Computed values

1. C on S's site beside C on S's site in the same plane in free-standing monolayer 2H-MoS2: dielectric-dependent range-separated hybrid r2SCAN most stable charge state for E_F at midgap 0.00 e, upper limit of the stable charge-state range 1 e, lower end of the range of stable charges -1 e
2. Nb substituting for Mo adjacent to V_Te in free-standing monolayer 2H-MoTe2: dielectric-dependent range-separated hybrid r2SCAN most stable charge state for E_F at midgap -1 e, upper limit of the stable charge-state range 0.00 e, lower end of the range of stable charges -1 e
3. oxygen adatom defect on an unsupported 2H-WSe2 monolayer with 4% in-plane biaxial tensile strain: r2SCAN+rVV10 most stable charge state for E_F at midgap 0.00 e
4. vacancy of S in free-standing monolayer WS2 (2H) under 2% biaxial compression: rev-vdW-DF2 most stable charge state for E_F at midgap 0.00 e
5. I_ad on free-standing ML h-BN: dielectric-dependent range-separated hybrid r2SCAN most stable charge state for E_F at midgap 0.00 e, upper limit of the stable charge-state range 1 e, lower end of the range of stable charges -1 e
6. carbon interstitial embedded in the layer of an unsupported 2H-MoSe2 monolayer: dielectric-dependent range-separated hybrid r2SCAN most stable charge state for E_F at midgap 0.00 e, upper limit of the stable charge-state range 1 e, lower end of the range of stable charges 0.00 e
7. an adatom of Pt on free-standing monolayer InSe: HSE06 most stable charge state for E_F at midgap 0.00 e, upper limit of the stable charge-state range 1 e, lower end of the range of stable charges 0.00 e
8. I substituting for S in free-standing monolayer 1T-HfS2: rev-vdW-DF2 most stable charge state for E_F at midgap 1 e
9. N_S in free-standing puckered monolayer GeS: r2SCAN+rVV10 most stable charge state for E_F at midgap -1 e